We ran r2SCAN meta-GGA on a neutral Fe vacancy (next to 8 Fe) in Fe11Ge5 (space group Pm-3m) (32-atom cell) and found that its N(E) within ~0.4 eV of EF is 0.590 states/eV per atom, its spin polarisation of the electronic states near the Fermi level is -37.96 %, its total magnetization of the cell is 49.25 μB and its largest local magnetic moment (spin contribution) is 2.968 μB.
When hexagonal NbS (niobium(II) sulfide) (space group No. 187) is calculated with HSE06 hybrid DFT, the N(E) within ~0.4 eV of EF is 0.497 states/eV per atom.
We ran vdW-DF on Ba incorporated on the La sublattice (Ba_La) (site 1 of 2) in monoclinic La3Ag3Zn8 (space group No. 12) (on 1 of 6 sublattice sites) and found that its N(E) within ~0.4 eV of EF is 0.526 states/eV per atom.
When a neutral Cu vacancy defect (Vac_Cu) (next to 8 Ag and 4 Cu) in monoclinic Ag5Cu3 (space group No. 8) (periodic cell with 32 atoms) is calculated with r2SCAN+rVV10, the N(E) within ~0.4 eV of EF is 0.272 states/eV per atom.
We ran BEEF-vdW on orthorhombic Hf3Ga3Al4Tl2 (space group No. 22) and found that its N(E) within ~0.4 eV of EF is 0.308 states/eV per atom and its ΔE_mix vs. I4/mmm HfGaAl2 and I4/mmm HfGaTl2 is 41.51 meV atom⁻¹.
When Au incorporated on the Rh sublattice (Au_Rh) (site 1 of 3) in tetragonal Sr2Rh4AgSb3 (space group No. 115) (on 1 of 16 sublattice sites) is calculated with DFT (PBEsol), the N(E) within ~0.4 eV of EF is 0.646 states/eV per atom.
When a neutral N vacancy defect (Vac_N) (next to 2 Mo and 3 Zr) in hexagonal ZrMoN2 (space group No. 187) (periodic cell with 32 atoms) is calculated with r2SCAN+SOC, the N(E) within ~0.4 eV of EF is 0.409 states/eV per atom.
We ran r2SCAN+SOC on a neutral interstitial Ar atom (Ar_i) in monoclinic HfPt4In (space group No. 11) (periodic cell with 24 atoms) and found that its N(E) within ~0.4 eV of EF is 0.314 states/eV per atom.